Calculated properties

- Al (No. 225), O_i-S_Al defect pair (S off-center), 108-site supercell, O–S distance 4.99 Å, no shared host neighbors, O coordinated by 4 Al and S by 5 Al: r²SCAN (remark: not checked against measurements; may include binding to the vacancy beside S; may not be converged with the k-mesh) binding energy (positive for attraction) 0.074 eV
- gaseous MoO2ClBr, name: bromochlorodioxomolybdenum: PBE0-D3(BJ)//ωB97X-D3(BJ) (remark: not checked against measurements) ionisation energy (vertical) 11.36 eV, adiabatic ionisation energy 11.16 eV, VEA 2.03 eV, adiabatic EA 2.64 eV, vertical detachment energy (VDE) of the anion 3.11 eV
- a-InGaO (In:Ga = 3:1), O atom (of a hydroxyl; neighbours In at 2.13 Å (which has 6 O), In at 2.27 Å (6 O), In at 2.30 Å (6 O); H at 1.003 Å; 1.0 Å from the defect) at interstitial H (charge +1; as a hydroxyl; nearest metals In at 2.5 Å, In at 2.7 Å, In at 2.7 Å, In at 2.9 Å and In at 3.0 Å): r²SCAN (remark: such values missed their lab check; a learned potential made the glass; includes a lasting rearrangement of the glass) electric quadrupole coupling constant C_Q of the O-17 nucleus -3.79 MHz, EFG asymmetry parameter η 0.61
- gas-phase dissociative electron attachment e⁻ + MeN=CH2 → CH3NCH⁻ + H, parent molecule: N-methylmethanimine: B2GP-PLYP-D3(BJ)//ωB97X-D3(BJ) (remark: not checked against measurements) thermochemical threshold at 0 K 3.57 eV
- Si(100)-(2×1), with one H on each dimer atom, inhibitor layer of acetic acid (bound by AcOH + H* → C2H3O2* + H2), 1.18 nm² cell: HSE06-D3(BJ)//r2SCAN+rVV10 (remark: r2SCAN+rVV10 missed its lab check on layers' densities and losses; this layer may not form) mean reaction energy of the molecules added between 5.1 and 5.9 per nm² -0.49 eV, mean reaction energy of the molecules added between 5.9 and 6.8 per nm² -0.53 eV
- gas-phase reaction Zr(tBu)Cl3 → ZrHCl3 + Me2C=CH2: PBE0-D3(BJ) (remark: not checked against measurements) reaction enthalpy at 298 K 131.8 kJ/mol, molar reaction entropy Δ_rS_m at 298 K and 1 bar 165 J/(mol K)
- SiN:H (amorphous, H content 20 at.%, model Si$_{44}$N$_{62}$H$_{26}$), one NO molecule: r2SCAN+rVV10 (remark: not checked against measurements; the glass is a bond-switching model; the search can miss sites where the gas takes an electron or reacts; in some cells a lower site may be missing) energy of solution at the energetically preferred site (w.r.t. the free gas, negative means bound, median of 5 model cells) -0.17 eV, dissolution energy at the most favorable site including zero-point energy (referenced to the free gas, negative for binding, median across 5 cells) -0.14 eV
- V_O containing one H in amorphous In_3Ga_2Zn_1O_x: HSE (remark: a learned potential made the glass; not checked against measurements; leaves out levels buried in the valence band; some of its traps are shallow in r2SCAN, and may ionise in a larger cell) standard deviation over sites of the occupied Kohn-Sham defect level, charge -1 0.40 eV
- transformation of Si(CH$_3$)$_3$(OSiH$_3$) plus H$_2$O$_2$ into Si(CH$_3$)$_3$(OOH) plus SiH$_3$(OH) under aqueous conditions, undissociated solutes at 1 mol L⁻¹ in pure water, no explicit solvent molecules: r2SCAN-D4/SMD//B3LYP-D4 (remark: checked against only a few measurements) reaction Gibbs energy Δ$_r$G at 25 °C 17.8 kJ/mol
- bare Pt(111), reaction MoO2Cl2 → MoO2Cl* + Cl* at a full inhibitor layer of bis(dimethylamino)dimethylsilane (bound by SiMe2(NMe2)2 → SiC6H17N2* + ½ H2; 1.2 per nm²), less one molecule per cell,, 1.67 nm² cell, gas at 10 Pa: transition-state theory on optB88-vdW//r2SCAN+rVV10 (remark: not checked against measurements; with estimated vibrations) log10 of the rate constant of the reverse reaction in s⁻¹ at 400 °C 10.9, log10 of forward reaction events per site per second at 400 °C, disregarding the reverse reaction 4.2
- InGaZnO$_4$ (amorphous, low density, 4.75 g/cm³), no defects: LAK on r2SCAN geometries (remark: such values missed their lab check; a learned potential made the glass) mean size of the quadrupole coupling C_Q of ⁶⁷Zn (highest of 8 quenched samples) 32.6 MHz, scatter (1σ) of the mean size of the quadrupole coupling C_Q of ⁶⁷Zn (over 8 quenched samples) 2.6 MHz, mean size of the quadrupole coupling C_Q of ⁷¹Ga (mean over 8 quenched samples) 17.5 MHz, mean size of the quadrupole coupling C_Q of ⁷¹Ga (lowest of 8 quenched samples) 16.3 MHz, mean size of the quadrupole coupling C_Q of ⁷¹Ga (highest of 8 quenched samples) 18.7 MHz, scatter (1σ) of the mean size of the quadrupole coupling C_Q of ⁷¹Ga (over 8 quenched samples) 0.9 MHz
- reaction cyclo[CCCHCHCH]* → CCHCHCHC* on Mo/Si-terminated tetragonal MoSi2(110): rev-vdW-DF2 (remark: a much lower path may exist) r‡(C–C), breaking bond 1.95 angstrom, ν‡ (magnitude of the imaginary frequency, fixed slab) 277 cm^-1, Bader charge on the adsorbate in the transition state (net) -1.58 e, ΔE$_{ZPE}$‡ for the forward reaction -0.13 eV